First-principles data

KAcSeTe (R3m), (11-20) slab, 9.3 Å film / DFT-PBEsol / calculated band gap 2.04 eV
MgSc5Pt4 (P4/mmm), (110) surface, 9.4 Å film / DFT-PBEsol / surface energy 1.31 J/m2